First-principles data

compound & symmetry & system & functional & result \\
\hline
KAgC2 & P4/mmm & - & r2SCAN & a-axis length 4.252 Å; length of lattice vector c 5.297 Å; mass per unit volume 2.965 g/cm³; average distance from each atom to its closest neighbor 1.894 Å \\
Ba$_3$Mg$_2$As$_4$ & C2/m, #12 & pressurized to 3 GPa & r2SCAN & a-axis length 16.86 Å; unit-cell edge length b 4.499 Å; length of lattice vector c 7.167 Å; mass per unit volume 5.016 g/cm³; average distance from each atom to its closest neighbor 2.814 Å; shortest Ba–X distance (X in the first shell) 3.237 Å \\